Calculated properties

Crystal  Case  Theory  Remark  Result
OH-covered Cu2O(100) (5.6 bridging OH per nm²), a model for native Cu oxide  reaction [C2H5O]* + Ru(EtCp)2 → EtCp* + [C2H5O]Ru(EtCp) (Ru(EtCp)2 = bis(ethylcyclopentadienyl)ruthenium) at a full inhibitor layer of ethanol (bound by EtOH + OH* → C2H5O* + H2O; 5.6 per nm²), 1.43 nm² of surface per supercell  HSE06-D3(BJ)//r2SCAN+rVV10  not checked against measurements; from a constrained structure, not a true saddle  ETS relative to the separated reactants 5.60 eV; ETS − EIS, with the adsorbed state as initial state (IS) 6.20 eV
SiO2 on 4H-SiC(11-20)  mean line of the regular Si atoms inside the amorphous SiO2 in a stack  PBEsol ΔSCF on HSE06 geometries  one small model of the interface; includes this model's interface dipole  silicon 2p photoelectron binding energy Eb below the 4H-SiC valence-band top, calibrated to one experimental reference line 102.17 eV